Simulation summary

According to DFT (r2SCAN), the Sc2NiAs (010) surface (Amm2, #38) (3.7 Å film) has a DOS within ~0.2 eV of E_F of 1.081 states/eV per atom.
According to hybrid DFT (HSE06), CuInSnTe2Se2 (P1, #1) has an energy relative to the composition-weighted average of CuInSnTe4 and CuInSnSe4 in their I-4 forms of 6.509 meV/atom.
At the hybrid DFT (HSE06) level, Cd6ZnSe3Te4 (Cm, #8) shows a theoretical maximum gap around the Fermi energy of 1.369 eV and a theoretical HOMO-LUMO energy gap ΔE_HL of 1.369 eV.
According to DFT-PBEsol, the (100) surface of HfGeTe (P4/nmm) (7.7 Å film) has an average nearest-neighbour interatomic distance of 2.773 Å, a slab thickness d between the centres of the outermost atoms of 6.234 Å and a closest atom–atom distance of 2.657 Å.